KP2 [Fd-3m, No. 227] was studied in r²SCAN (remark: doubtful), where its E_f equals 0.12 eV per atom. A neutral Y vacancy in YNbSi4 [Amm2] (30-atom cell) was studied in GGA-PBE, where its average displacement of first-nearest-neighbor atoms away from the defect site equals -0.110 angstrom and its largest atomic shift in the host crystal equals 0.219 angstrom. Neutral antisite niobium on the tungsten sublattice (Nb_W) in MoNbW [P3m1, No. 156] (27-atom cell, from the pure elements) was studied in TPSS (remark: doubtful: it includes the strain energy of another functional's geometry), where its formation enthalpy equals 0.02 eV. A neutral O vacancy (site 5 of 6) in HfZr3O8 [Amm2] (24-atom cell) was studied in GGA-PBEsol, where its largest atomic shift in the host crystal equals 0.077 angstrom. Ag2Na2SSb4Se7 [Cm, No. 8] was studied in r²SCAN+D3(BJ), where its calculated VBM–CBM gap equals 0.15 eV. The (0001) surface of alpha-quartz SiO2 [P3221] (9.1 Å film) was studied in GGA-PBEsol, where its surface energy σ equals 2.38 J/m2. Measurements on SiO2 (quartz, P3121) find a mean surface energy of 0.78 J/m² (powder). Al3As2GaSb2 [Pm, No. 6] was studied in GGA-PBEsol, where its bulk elastic modulus equals 61 GPa. Zr2SnPtS8 [C2/m] was studied in PBE+D3(BJ), where its mean nearest-neighbour (NN) distance of platinum for a coordination number of 6 equals 2.430 angstrom and its mean nearest-neighbour (NN) distance of tin for a coordination number of 6 equals 2.574 angstrom. Within rVV10, Br3I3Mg2Pb [Pm, No. 6] (remark: doubtful: it includes the strain energy of another functional's geometry) is found to have an E_f of -1.39 eV per atom. Ga2AlAsN2 [Pm] was studied in PET-OMat-S (machine-learned potential), where its mean atomic volume equals 15.6 Å3/atom. A neutral silicon vacancy (V_Si) in CoNi3Si8 [Pm-3m, No. 221] (24-atom cell, from the pure elements) was studied in MACE-MPA-0 (machine-learned potential), where its formation enthalpy equals 1.14 eV. Within DFT-LDA, a vanadium-for-chromium substitution in CCrNW [Pmm2, No. 25] (12.5% V) is found to have a mean density of states in a window of roughly ±0.4 eV centred on E_F of 0.381 states/eV per atom. Within GGA-PBE, neutral antisite nickel on the manganese sublattice (Ni_Mn) in FeMnNi [I4mm, No. 107] (54-atom cell, from the pure elements) is found to have a formation enthalpy of -0.25 eV. A neutral titanium vacancy (V_Ti) in a sheet of Se6TiZr2 (36-atom cell) was studied in r²SCAN (remark: doubtful: the moment doesn't fit the electron count, so bands are partly filled on this k-mesh), where its total spin magnetic moment of the cell equals 1.5 μB and its maximum local spin moment equals 0.170 μB. zirconium pentatelluride (ZrTe5) [Cmcm, No. 63] was studied in DFT-LDA, where its mean atomic volume equals 32.3 Å3/atom. Within r²SCAN, a neutral Ba vacancy in rock-salt BaO [Fm-3m] (32-atom cell, Ba-rich) is found to have a formation enthalpy of 6.96 eV. N4NbTa3 [C2, No. 5] was studied in PET-OMAD-S (machine-learned potential), where its bulk elastic modulus equals 309 GPa. A niobium-for-molybdenum substitution (Nb_Mo) (next to 6 Se) in MoSe3TeW [P3m1, No. 156] (1 in 6) was studied in rev-vdW-DF2 (remark: doubtful), where its total spin magnetic moment of the cell equals 0.249 μB and its maximum local spin moment equals 0.062 μB. Ge2O6Ti [C222, No. 21] was studied in PBEsol+U (remark: doubtful: it includes the strain energy of another functional's geometry), where its energy relative to the composition-weighted average of TiO2 and GeO2 in their P6222 forms equals -20.97 meV atom⁻¹. A chlorine-for-sulfur substitution (Cl_S) in tin disulfide (SnS2) [I41/amd, No. 141] (1 in 16) was studied in PET-OMAD-S (machine-learned potential), where its ΔE_sub equals -0.71 eV. a CdSe2Zn(11-20) slab [R3m, No. 160] (4.2 Å film) was studied in DFT-LDA, where its VBM depth below vacuum equals 5.96 eV. Within PW91, Si substituting for Ge (site 1 of 2) in SnGe3Se8 [P-4] (1 in 6) (remark: doubtful: it includes the strain energy of another functional's geometry) is found to have a ΔE_sub of -0.57 eV. A two-dimensional crystal of O8SSeSn2 was studied in PBE0@PBE (remark: doubtful), where its VBM depth below vacuum equals 9.00 eV. a N3Ta2V(10-11) slab [P-62m, No. 189] (7.2 Å film) was studied in DFT-LDA (remark: doubtful: it includes the strain energy of another functional's geometry), where its surface energy σ equals 2.88 J/m2.